Computed values

| Crystal | Symmetry | System | Method | Remark | Formation energy E_f [eV] |
|---|---|---|---|---|---|
| Nb₄Mn₅Al | P4/mmm | neutral niobium antisite on the aluminum site, 40-atom cell, from the pure elements | MACE-MPA-0 (machine-learned potential) | - | -0.14 |
| CsRb₂MgBr₅ | Immm | neutral bromine vacancy defect (next to 2 Mg), 36-atom cell, from the pure elements | r²SCAN | - | 4.19 |
| Hg₂SSe | I4̄2d | neutral mercury vacancy defect, 32-atom cell, from the pure elements | r2SCAN+D4 | - | 2.28 |
| MgScCo4B4 | P4/mmm | neutral Sc vacancy, 40-atom cell, from the pure elements | TM | doubtful: it includes the strain energy of another functional's geometry | 5.05 |
| Ta₃TiC₃Si | Cm | neutral carbon vacancy defect (next to 4 Ta and 1 Ti), 24-atom cell, from the pure elements | HSE | doubtful: it includes the strain energy of another functional's geometry | 1.76 |
| Y₈Ge₃TeSe₄ | R3̄m | neutral germanium self-interstitial, 32-atom cell, from the pure elements | r²SCAN | - | 3.03 |
| SrAu₂AgZn₂ | P3̄m1 | neutral gold self-interstitial, 36-atom cell, from the pure elements | PET-OMat-S (machine-learned potential) | - | 0.50 |
| Cs₂NaBiCl₆ | Fm3̄m | neutral cesium vacancy defect, 30-atom cell, from the pure elements | GGA-PBEsol | - | 5.06 |
| Ir3B2 | Fdd2 | neutral Ir vacancy (site 1 of 2), 30-atom cell, B-rich | GGA-PBEsol | - | 1.53 |
| In3Al4As7 | Cm | neutral H interstitial, 42-atom cell, from the pure elements | PET-OMat-S+D3(BJ) (machine-learned potential) | - | 1.07 |
| HfSnS₂Te₂ | P3m1 | neutral tellurium vacancy defect (site 2 of 4), 36-atom cell, from the pure elements | r2SCAN+D3(BJ) | doubtful | 3.16 |
| Si6C5Ge | C222 | neutral Si vacancy (3-fold site), 48-atom cell, from the pure elements | MS1 | doubtful: it includes the strain energy of another functional's geometry | 1.22 |
| Ga₇AsSb₆ | Imm2 | neutral arsenic antisite on the antimony site (site 2 of 3), 28-atom cell, from the pure elements | PET-OMAD-S (machine-learned potential) | - | -0.25 |
| Ba₂Au₃Si | Pmm2 | neutral silicon vacancy defect, 24-atom cell, from the pure elements | r2SCAN+rVV10 | - | 0.75 |
| La₂RhNiB₂N₂ | P4̄m2 | neutral nitrogen vacancy defect, 32-atom cell, from the pure elements | r2SCAN+rVV10 | - | 3.53 |
| CsZn₄P₂As | P4/mmm | neutral arsenic vacancy defect, 32-atom cell, from the pure elements | LDA | doubtful: it includes the strain energy of another functional's geometry | 1.83 |
| BaLa2RuO6 | R-3 | neutral La vacancy, 40-atom cell, from the pure elements | r2SCAN+rVV10 | doubtful: it includes the strain energy of another functional's geometry | 6.10 |
| SrIrRhO₆ | P312 | neutral hydrogen at an interstitial site, 27-atom cell, from the pure elements | r²SCAN | - | -1.25 |
| Y₂Rh₃PdIn₂ | P3m1 | neutral palladium antisite on the yttrium site (next to 6 In, 1 Pd and 7 Rh), 32-atom cell, from the pure elements | HSE | doubtful: it includes the strain energy of another functional's geometry | 2.69 |
| Ac₂ZnMnO₆ | C2/m | neutral fluorine at an interstitial site, 30-atom cell, from the pure elements | r2SCAN+rVV10 | doubtful: it includes the strain energy of another functional's geometry | 0.83 |
| W2TiMoTe8 | P3m1 | neutral W vacancy (site 2 of 2), 36-atom cell, from the pure elements | rev-vdW-DF2 | doubtful: it includes the strain energy of another functional's geometry | 2.82 |
| Hf2AlSi2 | Immm | neutral Al vacancy, 30-atom cell, from the pure elements | GGA-PBEsol | - | 0.64 |
| TaW2MoAs6 | Cm | neutral W-on-As antisite (next to 1 Mo and 3 W), 30-atom cell, from the pure elements | HSE | doubtful: it includes the strain energy of another functional's geometry | 3.30 |
| WMo₃S₃Se₅ | Cm | neutral sulfur antisite on the molybdenum site (next to 2 S and 4 Se), 24-atom cell, from the pure elements | rVV10 | - | 4.87 |
| Rb₂Cd₅As₄ | Cmcm | neutral arsenic vacancy defect (site 2 of 2), 44-atom cell, from the pure elements | PET-MAD-S 1.6 (machine-learned potential) | - | 2.16 |
| NaSrLaBr₆ | P3 | neutral sodium self-interstitial, 27-atom cell, from the pure elements | HSE | doubtful: it includes the strain energy of another functional's geometry | 1.14 |
| HgZnSeTe | R3m | neutral Hg vacancy (next to 3 Se and 1 Te), 32-atom cell, from the pure elements | AM05 | doubtful: it includes the strain energy of another functional's geometry | 2.14 |
| AlPSiS | - | neutral silicon antisite on the aluminum site in a sheet, 48-atom cell, from the pure elements | r²SCAN | - | 2.97 |
| HfTiGe₂O₈ | P2 | neutral hydrogen at an interstitial site, 24-atom cell, from the pure elements | r2SCAN+D3(BJ) | - | 1.14 |
| Li₅NbO₅ | C2/c | neutral oxygen vacancy defect (site 3 of 3), 44-atom cell, from the pure elements | LDA | doubtful: it includes the strain energy of another functional's geometry | 6.55 |
| InSb₂O₄Br | P4/mmm | neutral bromine vacancy defect, 32-atom cell, from the pure elements | r²SCAN | - | 2.76 |
| Zr₆AuGa | Pm3̄ | neutral gallium vacancy defect, 32-atom cell, from the pure elements | GGA-PBEsol | - | 4.23 |